According to r2SCAN, Co2CrAl [Fm-3m] has a mean energy for a set of vacant lattice sites of 2.43 eV.
According to r2SCAN, LiLaW2O8 [P-1] has a net magnetic moment μ of 0.0 μB per atom.
At the r2SCAN level, ScMoGe [Pnma] shows an elongation of the equilibrium crystal habit of 1.02, a Wulff shape flatness of 1.14, a Wulff area ratio A_{hkl}/A_total for the dominant form of 27 %, an area-averaged γ of the equilibrium crystal shape (ECS) of 1.90 J/m2, a formation energy ΔEf for a 5 nm crystallite of -0.347 eV/atom and a sphericity of the Wulff shape of 0.94.
At the r2SCAN level, the (0 0 1) surface plane of Mn7InN2 [P4/mmm] shows a γ_surf of 1.1 J/m2.
At the r2SCAN level, the (1 1 2) surface plane of TiW7 [P4/mmm] shows a γ_surf of 3.4 J/m2.
At the r2SCAN level, Rb2CdO2 [Pbcn] shows a ρ of 4.94 g/cc, an E_hull (compound itself excluded from the hull) of -23 meV/atom and a cohesive energy Ec of 2.90 eV/atom.
At the the study of adsorption in HSE06 (starting from r2SCAN's structures) level, the (1 0 1) surface plane of ZrTi2Ga4 [I4/mmm] shows a HSE06 ΔE_ads(H) of -0.56 eV, a HSE06 ΔE_ads(N) of -1.15 eV and a difference in adsorption energies (H minus N) at the HSE06 level of 0.59 eV.
According to r2SCAN, Pu2Cu7 [R-3m] has a maximum local magnetic moment of 5.04 Bohr magnetons, a μ_0M_s of 1.00 T, an absolute spin polarisation at the Fermi level of 44 % and an energy of the lowest non-ferromagnetic order relative to the ferromagnetic state of 28 meV per magnetic atom.
According to r2SCAN, from the Fermi surface, Mg5MnRh6 [Cmmm] has an average plasma frequency of 4.18 eV.
At the r2SCAN+rVV10 level, Au2InGa [P21/m] shows an enthalpy of formation of -0.2 eV/atom.
At the r2SCAN+rVV10 level, InBi2Te [P4/mmm] shows a modulus of rigidity of 21 GPa and an elastic modulus of 56 GPa.
At the r2SCAN+rVV10 level, NiGeSb [P21/c] shows an enthalpy of formation of -0.2 eV/atom.
At the r2SCAN, against HSE06's band edges level, Sb on Hf's site in Hf2(CN2)N2 [P-3m1] shows a depth of the donor charge transition level from the CBM of 2.24 eV, an acceptor level above the VBM of 1.48 eV, a min(ET − EV, EC − ET) for the deepest defect level of 1.48 eV, a defect-related photoluminescence (PL) peak energy of 1.33 eV and a classical barrier for nonradiative carrier capture of 0.60 eV.
According to r2SCAN, ErZnGe [P63/mmc] has an atomic volume of 19 Å³ per atom.
At the r2SCAN level, Cu2BeSnTe4 [I-4] shows a bulk elastic modulus of 54 GPa.
At the optB86b-vdW level, InSbS4 [P2/m] shows a net magnetic moment μ of 0.0 μB per atom.
According to r2SCAN, the (0 0 1) surface plane of RaSr7Cu16Si8Se32 [I222] has a γ_surf of 0.3 J/m2.
At the r2SCAN, against HSE06's band edges level, Ag_i in ZnAl2GeN4 [I-42m] shows a min(ET − EV, EC − ET) for the deepest defect level of 0.78 eV.
According to r2SCAN, lithium dissolved at low concentration in Mo5C2 [C2/c] has a Li solution energy E_sol of 0.80 eV, a solution energy of Li referenced to its chemical potential at saturation of 0.80 eV and a change in crystal volume on incorporating a single lithium impurity of -1.8 Å^3.
At the r2SCAN level, YScAl [Cmcm] shows an enthalpy of formation of -0.3 eV/atom.
At the r2SCAN+U level, PrCrF6 [Fm-3m] shows a ρ of 3.40 g/cc and an E_hull (compound itself excluded from the hull) of 97 meV/atom.
According to HSE06, InAlTe2 [I4/mcm] has a calculated minimum direct band gap of 0.38 eV and a calculated SOC-corrected band gap of 0.27 eV.
At the r2SCAN level, ScZrMnCo3 [R3m] shows an atomic volume of 14 Å³ per atom.
According to r2SCAN, the (0 1 1) surface plane of GdZn3 [Pnma] has an E_vac − EF of 3.6 eV.
At the r2SCAN level, the (1 0 0) surface plane of cubic antiperovskite Na3OBr shows a γ_surf of 0.4 J/m2.
According to HSE06, Cu2ZnSnSeS3 [P1] has a calculated minimum direct band gap of 1.29 eV, a ρ of 4.81 g/cc and an E_hull (compound itself excluded from the hull) of 4 meV/atom.
At the r2SCAN level, the (112) surface of YPd8Au2 [C2/m] shows a γ_surf of 1.4 J/m2.
According to r2SCAN, sodalite-type Ca4Al6O13 has a net magnetic moment μ of 0.0 μB per atom.
According to r2SCAN, the (0 2 -1) surface plane of Ba2GdMoO6 [I4/m] has a γ_surf of 1.0 J/m2.
At the r2SCAN level, Y2Ni12P7 [P-6] shows a ρ of 7.12 g/cc, an E_hull (compound itself excluded from the hull) of -9 meV/atom, a cohesive energy Ec of 4.99 eV/atom and a total density of states (TDOS) at EF of 0.47 per eV per atom.
According to r2SCAN, the (1 0 0) surface plane of LiSc4O5 [I4/m] has a γ_surf of 1.5 J/m2.
According to G0W0 with the Bethe-Salpeter equation (from r2SCAN), Mg3TeO6 [R-3] has a lowest G₀W₀-BSE excitation energy at Q = 0 of 5.75 eV and a calculated exciton binding energy included in the optical gap of 0.93 eV.